First-principles data

When the etch step (*Si)2(*SiH)Si(OH) + H2O(g) + H2O(g) → (*Si)2Si(OH)2 + *SiH2 + H2O(g) (H2O breaking the Si-Si dimer bond, with a second H2O as the proton's relay) on Si(100)-(2×1):H with one H on each dimer atom (1.18 nm² cell) is calculated with r2SCAN+rVV10, the ΔE<sub>ZPE</sub> for the barrier measured from the adsorbed state is -0.08 eV, the ZPE correction to E<sub>TS</sub> (referenced to separated reactants) is 0.11 eV, the zero-point correction to the co-adsorption energy of both molecules before reaction is 0.20 eV and the ZPE correction to the reaction energy (separated reactants → separated products) is 0.01 eV.